r2SCAN+U and HSE06 gives NiV$_3$O$_8$ (C2) an electronic permittivity of 3.41, an ionic permittivity of 3.40, a refractive index of 1.85, a birefringence of 0.054, a reflectance below the gap of 0.088 and an electronic polarisability of 24.6 Å³ per formula unit.
r2SCAN+rVV10 gives TlTmSe2 (R-3m) a highest phonon frequency of 202 cm-1, a highest longitudinal phonon frequency at gamma of 202 cm-1, a mean phonon frequency of 103 cm-1, a Debye temperature of the mean phonon frequency of 198 K, a widest phonon gap of 8 cm-1 and a zero point energy of 19.2 meV/atom.
r2SCAN + spin-orbit coupling predicts that p-type conduction in LiYMo$_2$O$_8$ (P-1) (remark: The holes are so heavy that they may hop rather than move in bands, which the calculation assumes) has a Seebeck coefficient at 300 K (doping 1e+18 per cm³) of 759 μV/K, a Seebeck coefficient at 300 K (doping 1e+19 per cm³) of 560 μV/K, a Seebeck coefficient at 300 K (doping 1e+20 per cm³) of 362 μV/K and a Seebeck coefficient at 300 K (doping 1e+21 per cm³) of 164 μV/K.
r2SCAN+U and HSE06 gives BaCrP$_2$O$_7$ (P-1) a highest polar longitudinal frequency of 1258 cm-1.
r2SCAN + spin-orbit coupling gives CB electrons in HgCd$_2$O$_3$ (R-3m) (remark: The undoped crystal's own electrons and holes change the coefficient by 10 μV/K or more up to 10¹⁸ per cm³ at 600 K and up to 10¹⁹ at 900 K, and the second set's often at heavier doping and lower temperature too. Those values hang on the gap, and on giving electrons and holes the same relaxation time. r2SCAN usually makes a gap too narrow. HSE06 gives these bands a gap of 1.35 eV) a Seebeck coefficient at 900 K (doping 1e+18 per cm³) of -138 μV/K, a Seebeck coefficient at 900 K (doping 1e+19 per cm³) of -180 μV/K and a Seebeck coefficient at 900 K (doping 1e+20 per cm³) of -93 μV/K.
r2SCAN+U gives CuCoO3 (R-3) (at 600 K) a frequency below which heat is carried in 100 nm grains (50%) of 134 cm-1 and a frequency below which heat is carried in 100 nm grains (90%) of 265 cm-1.
r2SCAN+rVV10 predicts that Cs$_3$Ho$_2$Br$_9$ (R-3c) (at 300 K) has a median free path (heat carriers) of 5.7 nm, a median speed (heat carriers) of 1.2 km/s and a median lifetime (heat carriers) of 4.2 ps.
r2SCAN + spin-orbit coupling predicts that holes in ZrTiO4 (I41/a) has a Seebeck coefficient at 300 K (doping 1e+18 per cm³) of 659 μV/K, a Seebeck coefficient at 300 K (doping 1e+19 per cm³) of 461 μV/K, a Seebeck coefficient at 300 K (doping 1e+20 per cm³) of 270 μV/K and a Seebeck coefficient at 300 K (doping 1e+21 per cm³) of 127 μV/K.